First-principles data

| compound | space group | case | method | remark | result | experiment |
|---|---|---|---|---|---|---|
| GeS | P6₃mc | - | DFT-LDA | - | enthalpy of formation -0.3 eV atom⁻¹ | GeS (Pnma): formation enthalpy -0.358 eV/atom (298 K) |
| TiNi₆Ge | P4/mmm | Cu substituting for Ni (next to 8 Ni and 4 Ti), 1/24 substitution | DFT (PBEsol) | - | lattice constant a 3.562 angstrom; cell length c 7.025 angstrom; average distance from the dopant site to its 12 nearest neighbors 2.525 angstrom; volume change per atom 0.353 % | - |
| BaPt₂Zn₄ | - | (100) film, roughly 8 angstroms thick, using the ordered phase's crystallographic axes, outermost zinc atoms replaced by gallium | DFT (PBEsol) | - | work function φ 3.9 eV | - |
| ZrTi2WN2 | Amm2 | (010) surface, 3.5 Å film | DFT-LDA | doubtful: it includes the strain energy of another functional's geometry | surface energy per unit area 2.7 J m-2 | - |